Computed values

* amorphous InGaZnO₄, O atom (neighbours Ga at 1.84 Å (which has 3 O), Zn at 1.95 Å (4 O), Zn at 2.09 Å (4 O), In at 2.56 Å (6 O); 3.19 Å from the defect) at an O vacancy (charge +1; the missing O was bonded to 1 Ga and 2 Zn; nearest metals Ga at 1.7 Å, Zn at 2.1 Å, Zn at 2.4 Å, Ga at 3.2 Å and Ga at 3.4 Å): LAK on r²SCAN geometries (remark: a learned potential made the glass; it may ionize in a larger cell; this form is never the stable one in HSE06) N_s↑ − N_s↓ in the atom's PAW sphere 0.006 electrons, spin-up minus spin-down p occupancy of the atom's PAW sphere 0.058 electrons